Calculated properties

[r²SCAN on HSE06 geometries] quartz (SiO2) (space group P3221), C_Si, charge +1, spin 1/2, about C1 symmetry, nucleus: C with 3 O at 1.27 to 1.28 Å, part of the defect, 2.48 Å from the atom with the most spin: net spin on the atom (in its Voronoi cell) = -0.001 electrons
[r²SCAN on HSE06 geometries] HfSiO4 (space group I41/amd), vacancy of Hf, charge -1, spin 1/2, about C1 symmetry, nucleus: Hf with 8 O at 2.10 to 2.26 Å, 4.55 Å from the atom with the most spin (remark: this charge is never the stable one): net spin on the atom (in its Voronoi cell) = -0.001 electrons
[HSE06 hybrid DFT] alpha-Ge, Va_Ge, at the measured lattice, charge -1, spin 1/2, about Cs symmetry, nucleus: Ge with 3 Ge at 2.49 Å, with the most spin (remark: probably depends on the cell's size; sensitive to the k-mesh): net spin on the atom (in its Voronoi cell) = 0.299 electrons, net s spin on the atom (in its PAW sphere) = 0.051 electrons, net p spin on the atom (in its PAW sphere) = 0.132 electrons, net d spin on the atom (in its PAW sphere) = -0.001 electrons
[PBEsol on HSE06 geometries] 4H-SiC (space group P63mc), Fe_Si, 4H polytype, charge +2, spin 1, on the hexagonal site of Si, about C3v symmetry, nucleus: Si with 4 C at 1.87 to 1.93 Å, 3.11 Å from the atom with the most spin, mean of 3 alike (remark: may be spin-contaminated): net spin on the atom (in its Voronoi cell) = 0.014 electrons
[HSE06 hybrid DFT] diamond cubic Si (space group Fd-3m), Mg on Si's site, charge -1, spin 1/2, about C3v symmetry, nucleus: Si with 4 Si at 2.35 to 2.36 Å, 5.77 Å from the atom with the most spin, mean of 3 alike: net spin on the atom (in its Voronoi cell) = 0.015 electrons, net s spin on the atom (in its PAW sphere) = 0.001 electrons, net p spin on the atom (in its PAW sphere) = 0.006 electrons
[r²SCAN on HSE06 geometries] monoclinic HfO2 (space group P21/c), La_Hf–Va_O complex, charge +2, spin 1/2, on the O site with 3 Hf at a mean 2.08 Å, about C1 symmetry, nucleus: Hf with 7 O at 2.06 to 2.18 Å, 4.34 Å from the atom with the most spin: net spin on the atom (in its Voronoi cell) = 0.000 electrons
[r²SCAN on HSE06 geometries] wurtzite AlN (space group P63mc), B_Al, charge +1, spin 1/2, about Cs symmetry, nucleus: Al with 4 N at 1.86 to 1.88 Å, 1.88 Å from the atom with the most spin, mean of 2 alike: net spin on the atom (in its Voronoi cell) = -0.002 electrons
[DD-PBE0 on HSE06 geometries] zinc-blende GaP (space group F-43m), vacancy of P, charge -2, spin 1/2, about C2 symmetry, nucleus: P with 4 Ga at 2.36 to 2.58 Å, 4.01 Å from the atom with the most spin, mean of 2 alike (remark: this charge is never the stable one): net spin on the atom (in its Voronoi cell) = 0.018 electrons
[DD-PBE0 on HSE06 geometries] β-Si3N4 (space group P63/m), Si_N–Va_N complex, charge -3, spin 1/2, on the N site with 3 Si at a mean 1.74 Å and the N site with 3 Si at a mean 1.74 Å, about C1 symmetry, nucleus: Si with 4 N at 1.69 to 1.75 Å, 5.23 Å from the atom with the most spin: net spin on the atom (in its Voronoi cell) = 0.012 electrons
[r²SCAN on HSE06 geometries] zincblende SiGe (space group F-43m), Cu_Si, an ordered alloy, charge 0, spin 1/2, about Cs symmetry, nucleus: Cu with 4 Ge at 2.33 to 2.39 Å, part of the defect, 2.39 Å from the atom with the most spin (remark: not the lowest state that a search found; not HSE06's ground state; probably depends on the cell's size; a mean over unlike nuclei or directions; sensitive to the k-mesh): net spin on the atom (in its Voronoi cell) = 0.159 electrons
[r²SCAN on HSE06 geometries] Si2N2O (space group Cmc21), Al on Si's site, charge 0, spin 1/2, about C1 symmetry, nucleus: Si with 1 O at 1.61 Å and 3 N at 1.71 to 1.76 Å, 1.76 Å from the atom with the most spin, mean of 2 alike: net spin on the atom (in its Voronoi cell) = -0.006 electrons
[DD-PBE0 on HSE06 geometries] zincblende GaAs (space group F-43m), Va_Ga, charge -2, spin 1/2, about C3v symmetry, nucleus: As with 3 Ga at 2.45 to 2.46 Å, with the most spin (remark: sensitive to the k-mesh): net spin on the atom (in its Voronoi cell) = 0.423 electrons
[PBEsol on HSE06 geometries] cassiterite (SnO2), Va_Sn, charge -2, spin 1, about Ci symmetry, nucleus: Sn with 6 O at 1.97 to 2.11 Å, 3.41 Å from the atom with the most spin, mean of 2 alike (remark: this charge is never the stable one): net spin on the atom (in its Voronoi cell) = -0.001 electrons
[HSE06 hybrid DFT] HfZrO4 (space group Pc), H_i–H_i complex, polar orthorhombic phase, Hf and Zr in alternate (001) planes, charge -1, spin 1/2, about C1 symmetry, nucleus: Zr with 1 H at 2.10 Å and 7 O at 2.10 to 2.37 Å, with the most spin (remark: this charge is never the stable one): net spin on the atom (in its Voronoi cell) = 0.229 electrons, net s spin on the atom (in its PAW sphere) = 0.024 electrons, net d spin on the atom (in its PAW sphere) = 0.197 electrons, net f spin on the atom (in its PAW sphere) = 0.001 electrons